Computed values

crystal & space group & theory & formation enthalpy [eV/atom] \\
\hline
Sc$_{2}$GaAs & Cmcm & DFT-r2SCAN & -1.13 \\
TbAl$_{2}$Si$_{2}$ & P$\bar{3}$m1 & DFT-r2SCAN & -0.43 \\